Computed values

Formula & Symmetry & Case & Functional & Remark & Result \\
\hline
CoNiGeSi & Pmn21 & on the lattice of PdNiGeSi & vdW-DF2 & - & density of states within about 0.2 eV of the Fermi energy 0.421 states/eV per atom \\
monoclinic Pt$_{2}$Al$_{9}$ & P2$_{1}$/c, No. 14 & (001) biaxial strain, ε = +1.5% & GGA-PBEsol & - & longest Al–neighbour distance in the first coordination sphere 3.171 Å; lattice strain perpendicular to the (001) planes -1.258 % \\
2H-PbI2 & P-3m1 & -2.4% biaxial strain in the (0001) plane & PBEsol+D3(BJ) & - & harmonic average of the effective mass of holes over crystal directions 0.390 m0; strain-induced change in total energy 4.140 meV atom⁻¹; ⟨σ$_{∥}$⟩ (tension positive) -0.737 GPa \\
orthorhombic SnGe$_{3}$O$_{8}$ & Cmmm, No. 65 & - & GGA-PBEsol & doubtful & average ε$_{∞}$ 4.536; long-wavelength index of refraction (isotropic average) 2.130 \\
BiCl3 & - & sheet, +1.2% biaxial strain in its plane & PBEsol+D3 & - & ionization potential (IP) 7.66 eV \\
trigonal MgZn$_{2}$S$_{3}$ & P3m1, No. 156 & (0001) biaxial strain, ε = +2% & PBE0 & - & computed bandgap 4.25 eV \\
In5GaN6 & Pm & - & PET-OMat-S (machine-learned potential) & - & isotropic shear modulus μ (Hill approximation) 60.72 GPa; VRH-averaged elastic modulus E 156.6 GPa \\
ZrSnSe2Te2 & - & sheet, +2.4% uniaxial strain along a shortest lattice vector & GGA-PBE & - & electron work function 5.31 eV \\
trigonal MgZn$_{3}$S$_{4}$ & P3m1, No. 156 & (0001) biaxial strain, ε = +1% & GGA-PBEsol & - & lattice strain perpendicular to the (0001) planes -0.680 % \\
monoclinic ZnSnAl$_{4}$O$_{8}$ & C2/m, No. 12 & - & GGA-PBEsol & - & unit-cell edge length a 10.09 Å; cell length b 6.019 Å; lattice parameter c 5.810 Å; crystallographic density D$_{x}$ 4.705 g cm⁻³; mean nearest-neighbour distance 1.894 Å; lattice angle β of the conventional cell 122.8 degrees \\
monoclinic SnSi$_{3}$O$_{8}$ & P2/m, No. 10 & - & GGA-PBEsol & - & volume per atom 8.9 Å³ per atom \\
monoclinic NiP$_{2}$S$_{4}$ & C2/m, No. 12 & - & GGA-PBE & - & average of the 9 shortest interatomic distances from the P site 2.736 Å \\
trigonal Cd$_{4}$Zn$_{2}$S$_{3}$Se$_{3}$ & P3m1, No. 156 & - & DFT-LDA & - & formation energy -0.63 eV/atom \\
monoclinic Mo$_{4}$As$_{3}$P & C2, No. 5 & (100) biaxial strain, ε = -1% & DFT-LDA & - & computed bandgap 0.00 eV \\
hexagonal InGaO$_{3}$ & P6$_{3}$/mmc, No. 194 & (0001) biaxial strain, ε = +1.6% & GGA-PBE & - & harmonic average of the effective mass of holes over crystal directions 1.557 m0; strain-induced change in total energy 4.778 meV atom⁻¹; ⟨σ$_{∥}$⟩ (tension positive) 4.053 GPa \\
CoFe2O4 & Fd-3m & -2% biaxial strain in the (001) plane & rigid-ion Morse (force field) & - & volume per atom 10.1 Å³ per atom \\